Computed values

formula; space group; functional; hole mass (harmonic mean over directions) [m_e]
GaCs₂BSe₆; P2₁; AM05; 1.633